Simulation summary

Formula  Symmetry  Case  Functional  net Bader charge on In in the ground state [e]  Shift in the QTAIM atomic charge of In from its value in the defect-free crystal [e]
zinc-blende indium(III) phosphide  F4̄3m  defect pair of a vacancy on the phosphorus sublattice and a beryllium dopant on an indium site, charge +2, atom: In with 3 P at 2.49 to 2.50 Å, 3.1 Å from the defect  DFT-r2SCAN  0.76  -0.06